{"compound": "hydrogen-terminated germanium (111) with one Ge-H bond per top-layer atom", "system": "etch step (*Ge)GeH3 → *GeH + GeH2(g) (GeH2 leaving), 1.25 nm² cell", "method": "r2SCAN+rVV10", "change in the cell's outward dipole (after the step, with any gaseous product gone, from the surface before the step) [e Å]": -0.01}